| crystal | case | theory | remark | ¹⁷O quadrupolar coupling constant C_Q [MHz] | EFG tensor asymmetry |
|---|---|---|---|---|---|
| low-density a-InGaZnO₄ model with ρ = 5.53 g·cm⁻³ | O atom (bonded to 1 In, 1 Ga and 2 Zn; 3.22 Å from the defect) at an O vacancy (charge +2; the missing O was bonded to 2 In and 1 Ga; nearest metals In at 2.4 Å, In at 2.5 Å, Ga at 2.9 Å, Ga at 3.0 Å and Zn at 3.1 Å) | DFT-r2SCAN | such values missed their lab check; a learned potential made the glass | -2.25 | 0.74 |